First-principles data

[hybrid DFT (HSE06)] Na2SnBrI3 (I4mm, No. 107), under an applied pressure of 6 GPa: CBM effective mass = 0.05 m_e
[DFT (r2SCAN)] SrGeSb2O8 (C2/m, No. 12): CBM effective mass = 0.39 m_e
[AM05] Cs3MoO3Br3 (R3, No. 146): CBM effective mass = 3.33 m_e
[HSE06+D3] C5H13O3P (P21/c, No. 14): CBM effective mass = 0.66 m_e
[rev-vdW-DF2] Te2Se (P63mc, No. 186) (remark: doubtful: the gap is so narrow that the bands may be inverted): CBM effective mass = 0.08 m_e
[rVV10] C18H16Cl2N4Pd (P-1, No. 2), under an applied pressure of 1 GPa (remark: doubtful): CBM effective mass = 8.91 m_e
[mBEEF] NaAcFeH6 (P3m1, No. 156): CBM effective mass = 1.06 m_e
[hybrid DFT (HSE06)] Cs2InI5 (P4/mmm, No. 123): CBM effective mass = 0.44 m_e
[DFT (r2SCAN)] CuS2O7 (P-1) (remark: doubtful): CBM effective mass = 2.63 m_e
[vdW-DF2] Ga2ScAlO6 (C2/m): CBM effective mass = 0.34 m_e
[DFT (LDA)] SiSn (I-4), -1.6% biaxial strain in the (001) plane: CBM effective mass = 0.25 m_e
[rVV10] C6H4F8N2O6 (P-1, No. 2), uniaxial [100] strain of -1.5% (remark: doubtful): CBM effective mass = 7.47 m_e